Simulation summary

Mn2Fe3Pt3 in R3m, at 9 GPa by PBEsol (remark: doubtful: the cells may be in different spin or electronic states, so their differences needn't come from the stated change) -> mean atomic volume 12.2 Å3/atom
CaCsSbCl₆ in P312, #149 by r²SCAN -> mean atomic volume 36.7 Å3/atom
Al₃Ga₂In₂Sb₇ in R3m, #160 by PBEsol -> calculated density 5.048 g/cm³, ⟨dNN⟩ 2.680 Å, cell parameter a 4.421 Å, lattice parameter c 75.92 Å, mean Sb-site bond distance (CN = 4) 2.710 Å
Cu₂NdGeP in I4mm, #107 by HSE06 -> DOS within ~0.2 eV of EF 0.302 states/eV per atom, spin polarisation in the vicinity of the Fermi level 15.37 %, largest local magnetic moment (spin contribution) 3.052 μ_B
MnFe2PtNi4 in P4/mmm by LDA -> DOS within ~0.2 eV of EF 1.313 states/eV per atom, spin polarisation in the vicinity of the Fermi level 2.97 %, G_Hill 106.6 GPa, aggregate Young's modulus Y (VRH) 274.2 GPa, elastic modulus C11 285.7 GPa, elastic modulus C12 177.9 GPa
mercurous fluoride in I4/mmm, #139, under 1.5 GPa pressure by rev-vdW-DF2 -> lowest zone-center optical phonon frequency (negative if imaginary) 44.32 cm⁻¹
Cu₂NiCo₂ in C2/m, #12, -1% [010] uniaxial strain by PET-OMat-S (machine-learned potential) -> mean atomic volume 11.2 Å3/atom
Zr2Nb2Ge3 in C2/m, +2.25% biaxial strain in the (001) plane by BEEF-vdW -> calculated VBM–CBM gap 0.00 eV